formula; system; functional; remark; result
AlN(101̄0) with NH₂ on every surface Al and H on every surface N, one per atom; "reaction N-AlMe(OiPr)* + N2H4 → N-Al(OiPr)(NHNH2)* + CH4 (co-reactant's ligand exchange; following N-H* + AlMe2(OiPr) → N-AlMe(OiPr)* + CH4; the grafted Al is bonded to one N and one NH2 of the surface), periodic surface cell, 0.93 nm²"; transition-state theory on HSE06-D3(BJ)//r2SCAN+rVV10; "r2SCAN+rVV10 missed its lab check on barriers; a higher saddle may lie on the way; a lower path may exist"; "log10 of the rate constant of crossing the barrier in s⁻¹ (from the adsorbed state, 300 °C) -1.4; log10 of the rate constant of crossing the barrier in s⁻¹ (from the adsorbed state, 400 °C) 0.7"
hydroxylated rutile SnO2(110), with 4.7 terminal OH and 4.7 bridging OH per nm²; reaction O-H* + SnBr4 → O-SnBr3* + HBr (first ligand exchange), 1.29 nm² cell; transition-state theory on HSE06-D3(BJ)//r2SCAN+rVV10; "r2SCAN+rVV10 missed its lab check on barriers; a lower path may exist; sensitive to the slab's thickness"; "log10 of the rate constant of crossing the barrier in s⁻¹ (from the adsorbed state, 300 °C) 3.1; log10 of the rate constant of crossing the barrier in s⁻¹ (from the adsorbed state, 400 °C) 4.6"
2×1-reconstructed Si(001) with rebonded SB steps and no spectator adsorbates; "reaction BH2* → BH* + H* (decomposition of an adsorbed fragment; the group's H moves to a surface Si atom that is three or more bonds from its site, and its B atom bonds to a surface Si atom that is two bonds from its site) at two neighbouring rebonded atoms at a step's foot (Si-BH2 and Si-H), periodic surface cell, 4.73 nm²"; transition-state theory on rev-vdW-DF2//r2SCAN+rVV10; "r2SCAN+rVV10 missed its lab check on barriers; a bare dimer is flat rather than buckled in some state; a spin crossing wasn't calculated; its electronic state is in doubt; the steps were kept buckled, though a level form with spins is lower in some methods; the surface rearranged as it relaxed"; "log10 of the rate constant of crossing the barrier in s⁻¹ (400 °C) -2.3; log10 of the rate constant of crossing the barrier in s⁻¹ (600 °C) 1.3; log10 of the rate constant of crossing the barrier in s⁻¹ (800 °C) 3.6; log10 of the rate constant of crossing the barrier in s⁻¹ (1000 °C) 5.2"
α-cristobalite SiO₂(101) with a single-silanol density of 4.9 nm⁻²; "reaction O-WF3(OH)2* + H2O → O-WF2(OH)3* + HF (co-reactant's ligand exchange; following O-H* + WF6 → O-WF5* + HF and then O-WF5* + H2O → O-WF4(OH)* + HF and then O-WF4(OH)* + H2O → O-WF3(OH)2* + HF; the grafted W is bonded to one O of the surface), slab area 1.63 nm² per cell"; transition-state theory on rev-vdW-DF2//r2SCAN+rVV10; "r2SCAN+rVV10 missed its lab check on barriers; a higher saddle may lie on the way; the products lie above the transition state"; "log10 of the rate constant of crossing the barrier in s⁻¹ (from the adsorbed state, 300 °C) 3.3; log10 of the rate constant of crossing the barrier in s⁻¹ (from the adsorbed state, 400 °C) 4.5"